Computed values

GaAlO3 in R3c was studied in PBE+D3 (remark: doubtful: it includes the strain energy of another functional's geometry), where its formation energy equals -2.46 eV per atom. Within PBE+D3(BJ), rhombohedral SnGe₂Si₂ in #160 is found to have a formation energy of 0.10 eV per atom. Na4Pd3AuPb4 in C222 was studied in PET-OMat-S (machine-learned potential), where its formation energy equals -0.28 eV per atom. tetragonal Cd₂SSe in #123 was studied in RPBE (remark: doubtful: it includes the strain energy of another functional's geometry), where its formation energy equals -0.42 eV per atom.